Computed values

evGW0@r²SCAN run on monoclinic In3AlP3Sb (Pm), neutral Al_Sb, 32-site supercell (remark: doubtful: the k-points may have missed a band edge, or a crossing of bands) finished: computed widest band gap in the vicinity of the Fermi level = 0.562 eV, computed gap between the highest occupied and lowest unoccupied levels = 0.562 eV
PET-OMat-S (machine-learned potential) run on hexagonal YSc2Al6 (P6/mmm), (10-10) surface, t_film = 13.4 Å finished: surface energy per unit area = 1.1 J/m²